According to r²SCAN, Ru3PtGa4 (#166) has a lattice constant a of 4.256 Å and a lattice constant c of 20.93 Å.

According to r²SCAN+SOC, a (001)-oriented BiInS3 surface (#62) (6.5 Å thick layer) has a surface energy of 0.1 J/m².

According to r²SCAN+SOC, ordered In0.4Ga0.6As0.2Sb0.8 (#44) (remark: doubtful: so small a gap may close between the k-points) has a calculated band gap of 0.0 eV.

At the r²SCAN level, a (100)-oriented BaCaCdAsBi surface (#36) (4.6 Å thick layer) shows a mean distance to the nearest neighbour of 2.807 Å, a distance between the film's outermost nuclei of 6.570 Å and a shortest distance between two atoms of 2.597 Å.

According to LDA, Ru substituting for Fe in FeSi2 (P4/mmm) (1 in 8) has a density of states within about 0.4 eV of the Fermi level of 0.397 states/eV per atom.

At the HSEsol level, FePt3Ga (C2/c) shows a net magnetic moment of 0.8 μB per atom.

According to PBEsol+DMFT, Mg5CuO6 (#12) has a largest lasting moment of a d shell in the paramagnet of 0.947 μB and a largest instantaneous moment of a d shell of 0.974 μB.

At the r²SCAN level, Mg2FeGa3 (#63) shows a net magnetic moment of 0.3 μB per atom.

At the PBEsol level, a Br dopant on a Se site (3-fold site) in a sheet of As2Se3 (1/27 substitution) (remark: doubtful) shows a work function of 4.3 eV.

According to MACE-MPA-0 (machine-learned potential), a Ru dopant on an Ir site (8-fold site) in Ir2PtNiAl4 (#99) (1/8 substitution) has a substitution energy of 0.1 eV.

At the PET-MAD-S 1.6 (machine-learned potential) level, MgBeSnPbAs4 (#82) shows a volume of 26 Å³ per atom.

At the HSE06 level, Mg2Au4AgZn (#123) shows a density of states within about 0.4 eV of the Fermi level of 0.237 states/eV per atom.